Calculated properties

formula & space group & case & functional & remark & result \\
\hline
intermetallic MgZrRh2 & Fm-3m & - & r²SCAN & - & mean surface energy of the equilibrium shape 1.96 J/m²; flatness of the equilibrium shape 1; elongation of the equilibrium shape 1; sphericity of the equilibrium shape 0.95; formation energy of a 5 nm particle -0.600 eV per atom \\
hafnium oxysulfide & P213 & - & GW (G₀W₀@r2SCAN) & - & calculated band gap 4.36 eV \\
gadolinium ruthenium rhodium germanide GdRu15RhGe15 & R3 & (10-11) surface & r²SCAN & - & surface energy 1.53 J/m2 \\
titanium tungsten oxide Ti9W2O24 & P21 & (1 0 0) surface & r2SCAN+U & - & adsorption energy of H on an anion -0.27 eV \\
intermetallic PtTlBi & F-43m & (1 1 0) surface & r2SCAN+rVV10 & - & work function 4.24 eV \\
C15b MgCu4Sn & - & (1 1 1) surface & r²SCAN & on the Cu side of (111), nearest to Cu & barrier to splitting gaseous H2 in r2SCAN 0.13 eV; barrier to splitting adsorbed H2 in r2SCAN 0.19 eV; transition-state energy for splitting H2 in r2SCAN 0.13 eV; energy of H2's fragments side by side in r2SCAN -0.80 eV \\
CaNdAlO4 & Cmcm & - & r²SCAN & - & volume 11.7 Å³/atom \\
Be1 Li1 N4 P1 Sn1 & I-4 & - & HSE & - & calculated band gap 4.06 eV \\
tantalum tungsten carbide Ta2WC3 & P63mc & (10-10) surface & GGA-PBEsol & - & surface energy 3.02 J/m2 \\
zinc tungsten oxide ZnW2O6 & Pmn21 & (2 1 0) surface & r2SCAN+U & - & adsorption energy of NH3 on a metal or metalloid ion -1.72 eV \\
AgGa11O12F12 & C2 & - & r2SCAN+rVV10 & - & volume 10.7 Å³/atom \\
Ge1 Se3 Si1 & P21/c & (1 0 0) surface & r2SCAN+D4 & - & surface energy 0.15 J/m2 \\
intermetallic Y2RuIr & Fm-3m & - & r²SCAN & - & shear modulus 59 GPa; Young's modulus 154 GPa \\
C2 N7 Ta9 & R-3m & (10-14) surface & r²SCAN & - & work function 4.05 eV \\
TlLa3Hf5Se3S10 & C2/m & - & r²SCAN & - & density 6.37 g/cm³; cohesive energy 5.69 eV/atom; states at Fermi level 0.28 per eV per atom \\
Bi30 Cr1 Gd1 S8 Se40 & P1 & - & r2SCAN+rVV10 & the magnetic order is undecided & largest atomic moment 6.98 μB \\